DFT results

At the DFT-PBE level, P_C (next to 4 Ta) in TaSiC2 (#186) (sublattice concentration 1/24) shows a substitution energy E_sub of 0.6 eV. According to DFT-PBEsol, O substituting for N (next to 4 Hf and 2 Ti) in HfTi2N3 (I4/mmm) (1 in 15) has a substitution energy E_sub of -1.4 eV. According to PET-OMat-S (machine-learned potential), Ge_Sb in In4P2AsSb (#1) (sublattice concentration 1/4) has a substitution energy E_sub of 0.6 eV. At the revPBE level, Ti_Cr in a sheet of chromic chloride (sublattice concentration 1/8) (remark: doubtful: it includes the strain energy of another functional's geometry) shows a substitution energy E_sub of -1.8 eV. At the DFT-PBEsol level, Sn_Ti in TiHfCO (#160) (sublattice concentration 1/7) shows a substitution energy E_sub of 4.6 eV. At the PET-OMat-S (machine-learned potential) level, Hf_V in VGaC2 (#160) (sublattice concentration 1/7) shows a substitution energy E_sub of -0.6 eV. According to r2SCAN+rVV10, C substituting for O in Hf6O (P-31c) (1 in 6) (remark: doubtful: it includes the strain energy of another functional's geometry) has a substitution energy E_sub of 4.0 eV. At the revPBE level, As_O (6-fold site) in BST 50/50 (#160) (sublattice concentration 1/18) (remark: doubtful: it includes the strain energy of another functional's geometry) shows a substitution energy E_sub of 7.4 eV. According to PBE+D3(BJ), I substituting for Se in SnSSe (P2/m) (1 in 8) has a substitution energy E_sub of -0.1 eV. According to DFT-PBEsol, Ni substituting for Fe in La2FeAlO6 (R-3) (1 in 4) has a substitution energy E_sub of 0.8 eV. According to DFT (r2SCAN), W_Nb in A15 triniobium aluminide (sublattice concentration 1/24) has a substitution energy E_sub of 0.3 eV. At the DFT-PBEsol level, Hg substituting for Al in NiAl (R-3m) (1 in 16) (remark: doubtful) shows a substitution energy E_sub of 1.5 eV. At the MACE-MPA-0 (machine-learned potential) level, Ta_Hf in SnNbHfS6 (#156) (sublattice concentration 1/4) (remark: doubtful: it includes the strain energy of another functional's geometry) shows a substitution energy E_sub of 1.8 eV. At the WC level, Cl_Se (site 5 of 5) in Sn2TiSSe5 (#156) (sublattice concentration 1/20) (remark: doubtful: it includes the strain energy of another functional's geometry) shows a substitution energy E_sub of -0.7 eV. According to MACE-MPA-0 (machine-learned potential), Al_Ga in D019 GaFe3 (sublattice concentration 1/6) has a substitution energy E_sub of -0.3 eV. At the PET-OMAD-S (machine-learned potential) level, S_C in Ti4C3N (#221) (sublattice concentration 1/12) shows a substitution energy E_sub of -0.1 eV.